First-principles data

crystal, system, functional, remark, nuclear quadrupole coupling constant C_Q of ¹⁷O [MHz]
a-InGaZnO4 (cooling rate 3 K/ps), "O atom (bonded to 2 In, 1 Ga and 1 Zn; 3.79 Å from the defect) at interstitial H (charge -1; as a hydroxyl; nearest metals Ga at 2.4 Å, In at 2.5 Å, In at 2.8 Å, In at 3.2 Å and Zn at 3.3 Å)", LAK on r2SCAN geometries, "such values missed their lab check; a learned potential made the glass; it may ionize in a larger cell; metals trap two of the electrons, and in HSE06 such forms are almost never as stable as charge +1; includes a lasting rearrangement of the glass", -3.25